Calculated properties

Formula; Symmetry; Theory; Result
rhombohedral PbZr(BO3)2; R-3c; DFT (r2SCAN); r2SCAN gap without SOC 4.55 eV
orthorhombic C12H12NaO12Sm; C2221; r²SCAN+rVV10; "in-plane effective electron mass m*e,∥ 2.3 mₑ; DOS effective mass md* of the conduction band 3.1 mₑ; NC (300 K) 1.4e+20 cm⁻³; energy offset of the second conduction band from the first 0.54 eV; effective mass of a hole (m*h) 3.1 mₑ; in-plane hole effective mass 2.1 mₑ"